| Formula | Case | Theory | Remark | Result |
|---|---|---|---|---|
| substitutional nitrogen impurity (N_O) in low-density (5.24 g cm⁻³) amorphous InGaZnO₄ | O site, original bond lengths 1.91 Å (Ga), 1.95 Å (Zn), 2.17 Å (In) | DD-PBE0 | a learned potential made the glass; not checked against measurements, and a related check on crystals missed; one site in one model | transition level (+1/-1) below Ec 1.99 eV; transition level (+1/-1) above Ev 1.93 eV |
| amorphous indium gallium zinc oxide (In:Ga:Zn = 2:3:1 in atomic ratio) with interstitial oxygen | peroxo site, q = 0 geometry: d(O–Ga) = 1.89 Å, d(O–In) = 2.37 Å, d(O′–Ga) = 1.94 Å, d(O′–In) = 2.20 Å | HSE06 | a learned potential made the glass; not checked against measurements, and a related check on crystals missed; a single hole may be bound too weakly; one site in one model | acceptor level (0/-1) below Ec 0.46 eV; double acceptor level (-1/-2) below Ec 1.26 eV; acceptor ionization energy (0/-1) 2.06 eV; double acceptor level (-1/-2) above Ev 1.26 eV |